1. ScGe₂SbSeS₄ (Cm): DFT (LDA) calculated VBM–CBM gap 0.73 eV
2. zinc telluride (ZnTe): DD-RSH-CAM calculated VBM–CBM gap 2.41 eV; vs measured: band gap = 2.26 eV (298 K)
3. Zr5VC2N4 (P-6m2): DFT (LDA) calculated VBM–CBM gap 0.00 eV
4. LaCu₂SiAs (I4mm): DFT-HSE06 calculated VBM–CBM gap 0.00 eV